Simulation summary

r2SCAN run on HfZrO4 [P-4m2], +2.4% biaxial strain in the (001) plane finished: energy relative to the unstrained cell = 22.55 meV/atom, mean in-plane stress, positive in tension = 13.40 GPa
LDA run on ZrTi2Zn2Sn2 [Fmmm, No. 69], -2% biaxial strain parallel to (010) finished: energy relative to the unstrained cell = 12.86 meV/atom, mean in-plane stress, positive in tension = -6.160 GPa
GFN1-xTB (tight binding) run on wurtzite InAs, +1.5% biaxial strain parallel to (0001) finished: energy relative to the unstrained cell = 3.422 meV/atom, mean in-plane stress, positive in tension = 1.305 GPa
PBEsol run on BaPbHf2O6 [P4/mmm], -4.5% biaxial strain in the (001) plane (remark: doubtful) finished: energy relative to the unstrained cell = 83.90 meV/atom